Simulation summary

[HSE] o-hafnium oxide (space group Pca21, No. 29), Y_Hf-Mg_Hf complex (remark: the host may rearrange around Mg_Hf(0)): binding energy of the complex for Mg_Hf⁰ + Y_Hf⁻¹ → (Mg_Hf–Y_Hf)⁻¹ (energy cost of separating the pair) = 0.73 eV